Computed values

| compound | symmetry | theory | density of Ta d states at the Fermi energy [per eV per Ta atom] |
|---|---|---|---|
| Ta4BeGa | P4/mcc | r2SCAN | 0.636 |